Task: estimate the r2SCAN-D4/SMD//B3LYP-D4 result for the breaking of the Si-N bond by OH⁻(aq) in SiN_x modeled as the cluster Si(NHSiH3)2F-NHSiH3 (3 extra explicit H2O, [etchant] = 1 M, associative pathway) (remark: this method missed its lab check; ωB97M-V's Si-N barriers are far below those from measured etch rates).
Answer: Δ‡G at 25 °C (greatest increase from the reactants or any preceding local minimum) 46.4 kJ/mol and log10 k (Eyring, per bond, k in s⁻¹, 25 °C, 1 M etchant) 4.7

Q: What does DFT-PBEsol give for wurtzite GaN with 16.7% Sc on the cation sublattice, the Sc atoms occupying only every other basal plane (relaxed lattice, Ga40Sc8N48 simulation cell) (remark: not checked against measurements)?
A: The c-axis longitudinal speed of sound under open-circuit conditions is 7.51 km s⁻¹.